| crystal | space group | case | method | remark | result |
|---|---|---|---|---|---|
| trigonal ordered In0.5Ga0.5N | #156 | Hg(In) defect, 1 in 9 | DFT (PBE) | doubtful: the moment doesn't fit the electron count, so bands are partly filled on this k-mesh | total spin moment per cell 0.851 μ_B; highest spin magnetic moment among all atomic sites 0.127 μ_B |
| YNbO4 | P2/c | neutral F interstitial, 24-atom cell | r2SCAN meta-GGA | - | total spin moment per cell 0.914 μ_B; highest spin magnetic moment among all atomic sites 0.159 μ_B |
| ordered Cd0.5Zn0.5O | - | (11-20) film, about 8 Å thick (on the ordered crystal's own axes) | r2SCAN meta-GGA | - | IP 5.92 eV |
| orthorhombic W2MoSi6 | #21 | V(W)^{0} defect, 36-atom cell, from the pure elements | DFT (PBEsol) | doubtful: it includes the strain energy of another functional's geometry | formation energy 2.57 eV |
| ZrTi2N3 | I4/mmm | (110) surface, 4.4 Å film | r2SCAN meta-GGA | - | vacuum work function 2.39 eV |
| monoclinic TaNbO5(010) | #8 | 9.6 Å film | DFT (PBEsol) | - | electron affinity 4.08 eV |
| hexagonal Sc3Cd(0001) | #194 | 10.4 Å film | DFT (PBE) | - | vacuum work function 3.70 eV |
| tetragonal Li2PdH4 | #139 | - | DFT-LDA | - | B0 37 GPa |
| CoPt2Ni | Pmmm | - | PET-OMat-S (machine-learned potential) | - | V/N 13.4 Å³/atom |
| Ga2Al2P3Cl3 | - | (100) film, about 10 Å thick (on the ordered crystal's own axes) | LAK | - | electron affinity 3.84 eV |
| orthorhombic KLaHf2O6(100) | #44 | 11.7 Å film | SevenNet-0 (machine-learned potential) | - | surface formation energy 0.97 J m-2 |
| trigonal GeSi4C | #156 | F(i)^{0} defect, 24-atom cell, from the pure elements | SevenNet-l3i5 (machine-learned potential) | doubtful | formation energy -2.31 eV |